First-principles data

ωB97M-V//ωB97X-D3(BJ) run on gaseous AlCl2(OCH2CF3), name: dichloro(2,2,2-trifluoroethoxo)aluminium finished: Al 3s contribution to the orbital occupied by the extra electron at the optimized anion geometry = 37 %, Al 3p contribution to the orbital occupied by the extra electron at the optimized anion geometry = 34 %, Cl 3p contribution to the orbital occupied by the extra electron at the optimized anion geometry = 17 %, fraction of the relaxed anion's excess-electron orbital outside the occupied free-atom shells = 8 %, RMS radius of the excess-electron orbital in the relaxed anion = 1.9 Å
ωB97M-V//ωB97X-D3(BJ) run on gaseous AlCl(SMe), name: chloro(methanethiolato)aluminium finished: Al 3s contribution to the orbital occupied by the extra electron at the optimized anion geometry = 45 %, Al 3p contribution to the orbital occupied by the extra electron at the optimized anion geometry = 22 %, S 3p contribution to the orbital occupied by the extra electron at the optimized anion geometry = 18 %, Cl 3p contribution to the orbital occupied by the extra electron at the optimized anion geometry = 8 %, fraction of the relaxed anion's excess-electron orbital outside the occupied free-atom shells = 6 %, RMS radius of the excess-electron orbital in the relaxed anion = 2.1 Å
ωB97M-V//ωB97X-D3(BJ) run on gaseous Al(NCO)2, name: bis(isocyanato)aluminium finished: Al 3s contribution to the orbital occupied by the extra electron at the optimized anion geometry = 56 %, Al 3p contribution to the orbital occupied by the extra electron at the optimized anion geometry = 24 %, N 2p contribution to the orbital occupied by the extra electron at the optimized anion geometry = 6 %, fraction of the relaxed anion's excess-electron orbital outside the occupied free-atom shells = 4 %, RMS radius of the excess-electron orbital in the relaxed anion = 2.0 Å
ωB97M-V//ωB97X-D3(BJ) run on gaseous AlCl2(NMe2), name: dichloro(dimethylamido)aluminium finished: Al 3s contribution to the orbital occupied by the extra electron at the optimized anion geometry = 32 %, Al 3p contribution to the orbital occupied by the extra electron at the optimized anion geometry = 32 %, Cl 3p contribution to the orbital occupied by the extra electron at the optimized anion geometry = 14 %, N 2p contribution to the orbital occupied by the extra electron at the optimized anion geometry = 9 %, fraction of the relaxed anion's excess-electron orbital outside the occupied free-atom shells = 9 %, RMS radius of the excess-electron orbital in the relaxed anion = 2.2 Å
ωB97M-V//ωB97X-D3(BJ) run on gaseous AlCl2(NHtBu), name: (tert-butylamido)dichloroaluminium finished: Al 3s contribution to the orbital occupied by the extra electron at the optimized anion geometry = 34 %, Al 3p contribution to the orbital occupied by the extra electron at the optimized anion geometry = 32 %, Cl 3p contribution to the orbital occupied by the extra electron at the optimized anion geometry = 15 %, N 2p contribution to the orbital occupied by the extra electron at the optimized anion geometry = 5 %, fraction of the relaxed anion's excess-electron orbital outside the occupied free-atom shells = 9 %, RMS radius of the excess-electron orbital in the relaxed anion = 2.1 Å
ωB97M-V//ωB97X-D3(BJ) run on gaseous AlF2I, name: difluoroiodoaluminium finished: Al 3s contribution to the orbital occupied by the extra electron at the optimized anion geometry = 41 %, Al 3p contribution to the orbital occupied by the extra electron at the optimized anion geometry = 26 %, I 5p contribution to the orbital occupied by the extra electron at the optimized anion geometry = 14 %, F 2p contribution to the orbital occupied by the extra electron at the optimized anion geometry = 8 %, fraction of the relaxed anion's excess-electron orbital outside the occupied free-atom shells = 10 %, RMS radius of the excess-electron orbital in the relaxed anion = 2.1 Å
ωB97M-V//ωB97X-D3(BJ) run on gaseous AlMeCl, name: chloro(methyl)aluminium finished: Al 3s contribution to the orbital occupied by the extra electron at the optimized anion geometry = 40 %, Al 3p contribution to the orbital occupied by the extra electron at the optimized anion geometry = 28 %, C 2p contribution to the orbital occupied by the extra electron at the optimized anion geometry = 12 %, Cl 3p contribution to the orbital occupied by the extra electron at the optimized anion geometry = 6 %, fraction of the relaxed anion's excess-electron orbital outside the occupied free-atom shells = 7 %, RMS radius of the excess-electron orbital in the relaxed anion = 2.1 Å
ωB97M-V//ωB97X-D3(BJ) run on gaseous AlMe(OMe), name: methoxo(methyl)aluminium finished: Al 3s contribution to the orbital occupied by the extra electron at the optimized anion geometry = 38 %, Al 3p contribution to the orbital occupied by the extra electron at the optimized anion geometry = 30 %, C 2p contribution to the orbital occupied by the extra electron at the optimized anion geometry = 11 %, O 2p contribution to the orbital occupied by the extra electron at the optimized anion geometry = 5 %, fraction of the relaxed anion's excess-electron orbital outside the occupied free-atom shells = 9 %, RMS radius of the excess-electron orbital in the relaxed anion = 2.2 Å